Crystal	Space group	Theory	Remark	Mixing energy relative to PbSn₂Te₃ and PbSn₂Se₃ in the Immm structure [meV per atom]
Pb₂Sn₄Te₃Se₃	C2/m, no. 12	PBE0+SOC	doubtful: it includes the strain energy of another functional's geometry	18.12